Relaxed structures from a DFT study of these cases:
- an N vacancy with added H near the interface of Si3N4 on the polar faces of GaN
- an N vacancy near the interface of Si3N4 on the polar faces of GaN

They can include metastable forms and reference structures, such as a clean host or a free molecule. Learned potentials proposed many of the starting structures, and made any amorphous part.

A periodic cell (Ga75H21N146Si50), relaxed in r2SCAN:
292
Lattice="11.4786 0 0 -0.4415 11.4701 0 -0.2932 -0.2245 23.9293" pbc="T T T"
H 7.198 10.309 0.032
N 10.171 1.191 0.475
N -0.025 6.563 0.581
N 9.143 4.365 0.672
N 6.984 1.944 0.807
N 6.119 4.977 0.759
N 2.154 8.818 0.829
N 10.533 9.596 0.788
N 4.326 11.064 0.818
N 1.689 0.395 0.854
N 3.816 2.686 0.874
N 0.729 3.511 0.876
N 3.031 5.743 0.857
N 8.287 7.334 0.931
N 5.249 8.056 0.884
N 7.411 10.383 1.018
Ga 8.734 2.465 1.248
Ga 9.23 10.94 1.318
Ga 0.399 1.628 1.392
Ga 5.681 3.159 1.396
Ga 10.908 4.823 1.432
Ga 4.728 6.239 1.404
Ga 1.752 6.99 1.353
Ga 10.111 7.81 1.362
Ga 0.833 10.148 1.386
Ga 6.538 0.259 1.479
Ga 3.373 0.87 1.468
Ga 2.556 4.056 1.472
Ga 7.829 5.54 1.456
Ga 6.985 8.595 1.55
Ga 3.904 9.309 1.49
N 8.791 2.491 3.27
N 10.95 4.811 3.349
N 1.678 7.071 3.342
N 10.094 7.831 3.318
N 9.216 10.921 3.297
N 6.533 0.188 3.42
N 3.471 0.934 3.414
N 0.354 1.719 3.356
N 5.648 3.254 3.362
N 2.558 3.99 3.413
N 7.865 5.537 3.377
N 4.802 6.306 3.375
N 3.901 9.349 3.408
N 0.81 10.105 3.36
N 6.993 8.6 3.456
Ga 1.68 0.432 3.988
Ga 10.083 1.224 3.989
Ga 7.007 1.995 3.956
Ga 3.897 2.727 4.021
Ga 0.793 3.495 3.999
Ga 9.196 4.254 3.985
Ga 6.093 5.022 4.011
Ga 3.014 5.795 3.974
Ga -0.063 6.583 4.01
Ga 8.339 7.321 4.011
Ga 5.222 8.071 4.047
Ga 2.114 8.842 4.011
Ga 10.525 9.632 3.969
Ga 7.455 10.413 4.002
Ga 4.34 11.144 4.051
N 10.091 1.23 5.95
N 7.004 1.999 5.925
N 9.207 4.28 5.934
N 3.022 5.807 5.938
N 10.528 9.647 5.924
N 1.688 0.459 5.954
N 3.902 2.751 5.971
N 0.807 3.516 5.952
N 6.114 5.039 5.954
N -0.07 6.579 5.958
N 8.339 7.342 5.951
N 5.228 8.098 5.98
N 2.13 8.871 5.959
N 7.457 10.416 5.952
N 4.342 11.163 5.991
Ga 6.561 0.219 6.575
Ga 3.447 0.974 6.605
Ga 0.381 1.738 6.611
Ga 8.76 2.499 6.577
Ga 5.67 3.255 6.588
Ga 2.575 4.029 6.593
Ga 10.973 4.786 6.587
Ga 7.879 5.555 6.566
Ga 4.783 6.304 6.585
Ga 1.709 7.081 6.579
Ga 10.099 7.879 6.582
Ga 7.006 8.628 6.559
Ga 3.895 9.375 6.591
Ga 0.809 10.153 6.596
Ga 9.222 10.918 6.591
N 6.558 0.224 8.532
N 8.761 2.518 8.525
N 5.669 3.269 8.541
N 10.985 4.794 8.539
N 7.88 5.581 8.51
N 4.796 6.311 8.53
N 1.716 7.091 8.521
N 10.107 7.918 8.53
N 7.011 8.646 8.504
N 3.902 9.377 8.529
N 9.235 10.935 8.546
N 3.454 0.993 8.556
N 0.401 1.754 8.578
N 2.583 4.043 8.552
N 0.823 10.166 8.558
Ga 9.201 4.31 9.138
Ga -0.064 6.606 9.107
Ga 8.341 7.37 9.11
Ga 5.245 8.103 9.105
Ga 7.461 10.431 9.135
Ga 4.331 11.172 9.136
Ga 10.099 1.262 9.169
Ga 6.997 2.01 9.17
Ga 3.901 2.775 9.211
Ga 0.844 3.536 9.239
Ga 6.124 5.047 9.166
Ga 3.031 5.819 9.189
Ga 2.135 8.874 9.168
Ga 10.558 9.692 9.248
Ga 1.714 0.462 9.251
N -0.089 6.641 11.021
N 8.351 7.405 11.043
N 5.279 8.098 11.045
N 10.091 1.303 11.1
N 6.994 2.012 11.132
N 9.185 4.353 11.071
N 6.132 5.046 11.128
N 3.047 5.848 11.139
N 2.154 8.849 11.11
N 7.473 10.449 11.094
N 4.306 11.145 11.069
N 1.731 0.455 11.218
N 3.903 2.798 11.164
N 0.852 3.57 11.242
N 10.58 9.754 11.269
Ga 7.025 8.654 11.604
Ga 3.936 9.342 11.647
Ga 6.504 0.206 11.652
Ga 8.774 2.571 11.728
Ga 10.953 4.88 11.656
Ga 7.874 5.652 11.718
Ga 4.823 6.341 11.743
Ga 1.653 7.062 11.713
Ga 10.108 7.927 11.725
Ga 3.497 0.995 11.839
Ga 0.381 1.744 11.834
Ga 5.669 3.269 11.773
Ga 9.198 11.05 11.796
Ga 2.634 4.103 11.935
Ga 0.951 10.131 11.948
H 3.744 1.076 13.389
H 0.244 1.52 13.364
N 6.364 0.027 13.523
N 8.851 2.905 13.603
N 10.725 5.19 13.578
N 1.336 7.093 13.615
N 10.002 7.852 13.631
N 7.05 8.649 13.616
N 4.03 8.825 13.583
N 8.045 5.847 13.652
N 5.095 6.32 13.68
N 9.141 -0.086 13.781
N 5.649 3.245 13.845
N 3.011 4.404 13.803
N 1.606 9.804 13.842
H 6.627 3.505 14.027
H -0.083 4.518 14.004
H 4.08 9.75 14.039
Si 9.082 4.563 14.101
Si 8.428 7.473 14.178
Si 7.184 10.5 14.169
Si -0.243 6.814 14.26
Si 5.395 7.901 14.268
Si 2.367 8.27 14.271
H 9.455 10.944 14.341
H 0.538 2.645 14.448
Si 4.608 4.793 14.373
Si 5.835 1.404 14.552
Si 8.8 1.596 14.771
N 0.577 3.429 15.102
Si 1.1 10.629 15.189
Si 2.18 4.014 15.272
N 1.662 0.842 15.476
N 7.254 1.467 15.514
N -0.563 10.557 15.703
N 4.801 0.736 15.788
N 9.207 4.285 15.754
N 2.956 7.767 15.829
N 10.186 1.738 15.866
N 3.338 2.93 15.937
N 8.431 7.806 15.884
N 7.26 10.374 15.856
N -0.398 6.767 16.015
N 5.547 8.385 15.955
Si 10.636 3.396 16.126
N 4.639 5.12 16.103
Si 3.167 1.3 16.235
N 4.821 9.747 16.234
Si 0.02 0.724 16.285
H 9.1 5.066 16.391
N 1.926 5.329 16.378
Si 6.333 -0.142 16.465
Si 7.149 8.781 16.483
Si 3.361 6.262 16.623
N 1.705 9.949 16.729
Si 9.829 7.584 16.91
Si 3.259 9.16 16.855
H 6.369 2.407 17.06
Si 4.404 3.63 17.077
Si 0.48 5.713 17.192
Si 0.017 10.088 17.288
N 11.052 4.161 17.583
N 5.627 2.588 17.748
H 6.725 6.127 17.803
N 2.791 1.282 17.918
N 10.523 8.875 17.925
N 0.092 0.237 18.005
N 6.992 0.263 18.122
N 9.336 6.428 18.078
N 7.251 8.928 18.155
H 2.373 0.436 18.274
N 3.745 6.59 18.302
N 3.337 3.976 18.366
H 8.779 1.931 18.592
N 0.556 6.642 18.674
Si 7.836 6.002 18.767
Si 3.59 8.209 18.87
Si 7.515 10.5 18.875
Si 5.931 1.335 19.049
N 9.675 2.115 19.042
Si 2.625 2.586 19.003
Si 9.966 3.814 18.974
N 8.236 4.393 19.252
Si 10.519 0.652 19.386
Si 3.78 5.245 19.406
Si 10.491 6.424 19.378
N 9.136 10.668 19.452
Si 6.556 8.3 19.623
Si 10.204 9.243 19.62
N 2.179 8.51 19.825
N 5 0.01 19.879
N 1.16 2.82 19.949
N 4.889 8.468 19.913
N 5.305 4.689 20.14
N 10.771 4.854 20.074
N 7.382 6.921 20.21
Si 1.493 6.99 20.164
N 3.675 2.249 20.296
N 9.857 7.725 20.295
N 6.8 9.907 20.327
N 6.405 2.358 20.396
Si 7.018 3.978 20.372
N 2.324 5.482 20.374
N 2.15 0.184 20.554
Si 0.915 4.417 20.636
N 0.01 9.764 20.698
Si 1.762 9.923 20.765
Si 4.959 10 20.773
Si 3.766 0.643 20.858
Si 4.9 3.169 20.878
Si 1.142 1.47 21.105
N 11.011 0.846 21.177
H -0.367 10.607 21.153
Si 8.642 7.357 21.451
H 0.136 8.121 21.613
N 0.596 7.211 21.692
N 3.267 9.968 21.732
Si 7.358 10.116 21.947
N 7.299 4.267 22.12
N 8.411 0.28 22.176
N 0.611 4.708 22.346
N 8.22 8.72 22.347
N 9.445 5.976 22.369
N 5.636 10.239 22.414
H 7.597 0.815 22.496
N 4.115 0.934 22.523
Si 9.827 1.207 22.512
N 10.06 2.954 22.54
N 4.528 3.577 22.495
H 5.441 6.096 22.524
N 1.654 2.238 22.575
Si -0.286 6.122 22.712
Si 8.898 4.331 22.813
Si 5.758 4.713 22.937
Si 4.132 10.842 23.011
Si 3.404 2.372 23.082
Si 0.32 3.248 23.091
H 1.919 8.59 23.738
H 10.165 9.351 23.696
H 7.958 7.26 23.848
H 4.991 7.877 23.793
